Computed values

monoclinic Pt4InSb(010) (C2/m) (5.9 Å film) was studied in PET-OMAD-S (machine-learned potential), where its surface energy equals 1.52 J/m2.
Within PBEsol, rhombohedral SrPtZnGa (R3m) is found to have an elastic Debye temperature of 224.6 K.
Within r2SCAN, a neutral Y-on-Ta antisite (site 1 of 2) in LaYTa2O8 (C2) (24-atom cell) is found to have a mean outward shift of the defect site's first shell of neighbours of 0.270 Å and a largest shift of a host atom of 0.345 Å.
A neutral S-on-W antisite (site 2 of 2) in W2Mo2SSe7 (P3m1) (36-atom cell, from the pure elements) was studied in MACE-MPA-0 (machine-learned potential) (remark: doubtful: it includes the strain energy of another functional's geometry), where its formation energy equals 4.01 eV.
rhombohedral ScGa3O6 (R3) was studied in WC, where its formation energy equals -2.32 eV/atom.
Within BLYP, As at the Si position (next to 4 Si) in tetragonal SnSi2 (I-4m2) (5% As) (remark: doubtful) is found to have a net spin moment of the cell of 0.001 μB and a largest spin moment on one atom of 0.000 μB.
Within r²SCAN+rVV10, the (110) surface of HfTi2N3 (I4/mmm) (6.5 Å film) is found to have a work function of 2.54 eV.
monoclinic Fe2SbAsS2 (P21) was studied in PET-OMat-S (machine-learned potential), where its transverse speed of sound in a polycrystal equals 3.801 km/s and its elastic Debye temperature equals 502.4 K.